Simulation summary

WPdSi (Pnma) / PBE / cell length a 6.517 angstrom / unit-cell edge length b 3.641 angstrom / c 7.463 angstrom / volumetric mass density 11.94 g/cc / mean nearest-neighbour (NN) spacing 2.447 angstrom / shortest interatomic distance d_min 2.356 angstrom
δ-WN (P-6m2), Nb substituting for W, 1 in 18 / PBE / cell length a 2.874 angstrom / c 2.897 angstrom / average nearest-neighbor distance at the 6-coordinate dopant site 2.220 angstrom / relative change in volume per atom 0.270 %
Ga5InAs6 (Pm) / PBEsol / cell length a 7.018 angstrom / unit-cell edge length b 4.049 angstrom / c 9.928 angstrom
TaSiC2 (P3m1), B_Si, 25% B / PBEsol / cell length a 3.180 angstrom / c 5.339 angstrom / average nearest-neighbor distance at the 4-coordinate dopant site 1.771 angstrom / relative change in volume per atom -4.094 %
InSc3O6 (R3) / PBEsol / directionally averaged hole effective mass (harmonic mean) 2.171 mₑ / modulus of rigidity (Hill average) 76.95 GPa / Young's modulus E in the Hill approximation 202.2 GPa / C11 309.4 GPa / C12 157.9 GPa / C13 119.0 GPa
carbon(111) slab (Fd-3m), 10.3 Å film, hydrogen-capped / r²SCAN+rVV10 / conduction band minimum below the vacuum level 0.5 eV
ruthenium, (10-10)-oriented slab, about 12 Å thick, with Ni for the outermost Ru / PBEsol / work function φ 5.1 eV
Ni2Fe3(110) slab (C2/m), 11.2 Å film / PBEsol / density of states within about 0.2 eV of the Fermi energy 0.989 states/eV per atom / spin polarization near the Fermi level -38.19 % / maximum site-projected spin moment 2.725 μB
YPt2Si2 (P4/nmm) / r2SCAN (remark: doubtful: the average over energy may be far from the value at the Fermi level itself, and can even change the other way) / density of states within about 0.4 eV of the Fermi energy 0.423 states/eV per atom
B1 titanium carbide, B_C, 1 in 16 / PBEsol / cell length a 4.310 angstrom / average nearest-neighbor distance at the 6-coordinate dopant site 2.196 angstrom / relative change in volume per atom 0.707 %
Ni3CoSi2(010) slab (P2_1/m), 7.3 Å film / PBE / density of states within about 0.2 eV of the Fermi energy 0.708 states/eV per atom
ordered Sn1.5GeSi0.5N4 (Imm2), Bi_Ge, 1 in 4 / MS2 (remark: doubtful) / net magnetic moment of the simulation cell (spin only) 0.185 μB / maximum site-projected spin moment 0.027 μB
AlGaInN3 (P3m1), neutral V_In (site 2 of 2), 36-atom cell / r²SCAN+D3(BJ) / net magnetic moment of the simulation cell (spin only) 2.999 μB / maximum site-projected spin moment 0.291 μB
Hf3Sc, (0001)-oriented slab, about 10 Å thick / PBE / cell length a 6.447 angstrom / mean nearest-neighbour (NN) spacing 2.998 angstrom / thickness d from the bottommost to the topmost atom 7.715 angstrom
Mg3Pd(111) slab (Pm-3m), 12.0 Å film / PBE (remark: doubtful: it includes the strain energy of another functional's geometry) / surface energy γ 0.8 J m⁻²
ZrSeTe (P3m1), neutral H_i, 27-atom cell / LDA / density of states within about 0.4 eV of the Fermi energy 0.241 states/eV per atom
WTiO4(100) slab (P-42_1m), 9.6 Å film / PBE / surface energy γ 0.8 J m⁻²
BiSb3Se2Te4, neutral V_Se (next to 2 Bi and 4 Sb) in a sheet, 20-atom cell / PBEsol / conduction band minimum below the vacuum level 4.1 eV
OsSbSe (P21/c), (010) surface, 12.6 Å film / PBE / theoretical minimum direct band gap 0.409 eV
Co2PdPtGe4 (Pm) / PBE / ΔHf -0.4 eV per atom
NiRuGe2(110) slab (P4/mmm), 8.5 Å film / r2SCAN / density of states within about 0.2 eV of the Fermi energy 0.629 states/eV per atom
ordered Ta0.5Nb0.5As0.5P0.5 (Imm2) / PBEsol / density of states within about 0.2 eV of the Fermi energy 0.163 states/eV per atom / ⟨vF⟩ 3.500 10⁵ m/s
PbCaSr2O (P4/mmm) / MACE-MPA-0 (machine-learned potential) / Debye temperature derived from elastic moduli 276.8 K
tungsten phosphide(11-20) slab (P-6m2), 4.8 Å film / PBEsol / work function φ 4.5 eV
V3Nb2TaN6 (P-6m2), C_N (next to 3 Nb and 3 Ta), 16.7% C / PBEsol / density of states within about 0.4 eV of the Fermi energy 0.334 states/eV per atom
Ru3YB2 (P6/mmm), Ti_Y, 1 in 6 / PET-OMat-S (machine-learned potential) / substitution energy 0.6 eV
BC31, sheet / PBEsol / work function φ 5.0 eV
molybdenum mononitride (P6_3/mmc), neutral V_N, 32-atom cell / PBE (remark: doubtful: the k-mesh, or the interpolation on it, may be too coarse) / density of states within about 0.4 eV of the Fermi energy 0.438 states/eV per atom
InMo3Te3 (P6_3/m) / PET-OMAD-S (machine-learned potential) / volume per atom 25 Å³ per atom
alpha-quartz silica(0001) slab (P3_221), 9.2 Å film / MACE-MPA-0 (machine-learned potential) / surface energy γ 2.2 J m⁻²; vs experimental value: SiO2 (quartz, P3121): mean surface energy = 0.78 J/m² (powder)
ordered In0.8Ga0.2Sb (Cm), Cd_In (site 3 of 4), 1 in 12 / PET-OMat-S (machine-learned potential) / substitution energy 0.4 eV
Mg2Zn2SiGeO8 (Cm) / r2SCAN / conduction-band effective mass 0.36 mₑ